Compound & System & Functional & Result \\
\hline
gaseous InH & name: indium monohydride & ωB97M-V//ωB97X-D3(BJ) & In 5p share of the orbital emptied by vertical ionization 36 %; H 1s share of the orbital emptied by vertical ionization 34 %; In 5s share of the orbital emptied by vertical ionization 26 %; share of the orbital emptied by vertical ionization that lies outside the free atoms' occupied shells 4 %; root-mean-square radius of the orbital emptied by vertical ionization 1.9 Å \\
gaseous In(tBu)2 & name: bis(tert-butyl)indium & ωB97M-V//ωB97X-D3(BJ) & In 5p share of the orbital emptied by vertical ionization 42 %; C 2p share of the orbital emptied by vertical ionization 24 %; In 5s share of the orbital emptied by vertical ionization 18 %; H 1s share of the orbital emptied by vertical ionization 6 %; share of the orbital emptied by vertical ionization that lies outside the free atoms' occupied shells 6 %; root-mean-square radius of the orbital emptied by vertical ionization 2.2 Å \\
gaseous InMe(vinyl) & name: methyl(vinyl)indium & ωB97M-V//ωB97X-D3(BJ) & In 5p share of the orbital emptied by vertical ionization 39 %; In 5s share of the orbital emptied by vertical ionization 26 %; C 2p share of the orbital emptied by vertical ionization 19 %; C 2s share of the orbital emptied by vertical ionization 4 %; H 1s share of the orbital emptied by vertical ionization 4 %; share of the orbital emptied by vertical ionization that lies outside the free atoms' occupied shells 7 % \\